r2SCAN gives D88 pentatitanium trisilicide an elastic compliance sum S11 + S12 at 0 K of 2.56 1/TPa, an elastic compliance S13 at 0 K of -0.49 1/TPa and an elastic compliance S33 at 0 K of 3.79 1/TPa.
r2SCAN gives rutile germanium oxide (P4_2/mnm) an elastic compliance sum S11 + S12 at 0 K of 2.60 1/TPa, an elastic compliance S13 at 0 K of -0.79 1/TPa and an elastic compliance S33 at 0 K of 2.23 1/TPa.
r2SCAN gives Co3Pt5 (P4/mmm) an elastic compliance sum S11 + S12 at 0 K of 2.70 1/TPa, an elastic compliance S13 at 0 K of -1.44 1/TPa and an elastic compliance S33 at 0 K of 4.71 1/TPa.
r2SCAN gives CaCuP (P6_3/mmc) an elastic compliance sum S11 + S12 at 0 K of 4.75 1/TPa, an elastic compliance S13 at 0 K of -1.72 1/TPa and an elastic compliance S33 at 0 K of 10.7 1/TPa.
r2SCAN predicts that CaF2 (Pnma) has an elastic compliance S11 at 0 K of 8.34 1/TPa, an elastic compliance S22 at 0 K of 10.1 1/TPa, an elastic compliance S33 at 0 K of 8.43 1/TPa, an elastic compliance S12 at 0 K of -2.19 1/TPa, an elastic compliance S13 at 0 K of -2.41 1/TPa and an elastic compliance S23 at 0 K of -2.57 1/TPa.
r2SCAN gives ζ-Fe2N-type tungsten semicarbide an elastic compliance S11 at 0 K of 2.91 1/TPa, an elastic compliance S22 at 0 K of 2.39 1/TPa, an elastic compliance S33 at 0 K of 2.44 1/TPa, an elastic compliance S12 at 0 K of -1.00 1/TPa, an elastic compliance S13 at 0 K of -1.09 1/TPa and an elastic compliance S23 at 0 K of -0.33 1/TPa.
r2SCAN predicts that titanium(II) sulfide (P-6m2) has an elastic compliance sum S11 + S12 at 0 K of 3.58 1/TPa, an elastic compliance S13 at 0 K of -0.89 1/TPa and an elastic compliance S33 at 0 K of 3.38 1/TPa.
r2SCAN+U predicts that Ba2CrNbO6 (P6_3/mmc) has an elastic compliance sum S11 + S12 at 0 K of 3.34 1/TPa, an elastic compliance S13 at 0 K of -0.98 1/TPa and an elastic compliance S33 at 0 K of 4.14 1/TPa.
r2SCAN predicts that Y3Pd2Si3 (Cmcm) has an elastic compliance S11 at 0 K of 6.42 1/TPa, an elastic compliance S22 at 0 K of 7.98 1/TPa, an elastic compliance S33 at 0 K of 7.52 1/TPa, an elastic compliance S12 at 0 K of -2.74 1/TPa, an elastic compliance S13 at 0 K of -0.87 1/TPa and an elastic compliance S23 at 0 K of -2.36 1/TPa.
r2SCAN gives B27-titanium monoboride an elastic compliance S11 at 0 K of 2.55 1/TPa, an elastic compliance S22 at 0 K of 1.95 1/TPa, an elastic compliance S33 at 0 K of 2.53 1/TPa, an elastic compliance S12 at 0 K of -0.34 1/TPa, an elastic compliance S13 at 0 K of -0.60 1/TPa and an elastic compliance S23 at 0 K of -0.18 1/TPa.
r2SCAN predicts that L-Mg2NF has an elastic compliance sum S11 + S12 at 0 K of 3.61 1/TPa, an elastic compliance S13 at 0 K of -1.65 1/TPa and an elastic compliance S33 at 0 K of 9.05 1/TPa.
r2SCAN+rVV10 gives cadmium diarsenide (I4_122) an elastic compliance sum S11 + S12 at 0 K of 14.9 1/TPa, an elastic compliance S13 at 0 K of -5.73 1/TPa and an elastic compliance S33 at 0 K of 14.9 1/TPa.
r2SCAN predicts that CaLaGaO4 (Pnma) has an elastic compliance S11 at 0 K of 10.3 1/TPa, an elastic compliance S22 at 0 K of 9.27 1/TPa, an elastic compliance S33 at 0 K of 7.87 1/TPa, an elastic compliance S12 at 0 K of -4.05 1/TPa, an elastic compliance S13 at 0 K of -2.48 1/TPa and an elastic compliance S23 at 0 K of -2.73 1/TPa.
r2SCAN predicts that EuIrSi3 (I4mm) has an elastic compliance sum S11 + S12 at 0 K of 5.01 1/TPa, an elastic compliance S13 at 0 K of -1.84 1/TPa and an elastic compliance S33 at 0 K of 5.75 1/TPa.
r2SCAN+U gives cobalt(II) orthovanadate (Cmc2_1) an elastic compliance S11 at 0 K of 7.16 1/TPa, an elastic compliance S22 at 0 K of 5.90 1/TPa, an elastic compliance S33 at 0 K of 6.65 1/TPa, an elastic compliance S12 at 0 K of -1.66 1/TPa, an elastic compliance S13 at 0 K of -2.40 1/TPa and an elastic compliance S23 at 0 K of -1.90 1/TPa.
r2SCAN gives rhombohedral perovskite BiAlO3 an elastic compliance sum S11 + S12 at 0 K of 2.48 1/TPa, an elastic compliance S13 at 0 K of -0.34 1/TPa and an elastic compliance S33 at 0 K of 4.35 1/TPa.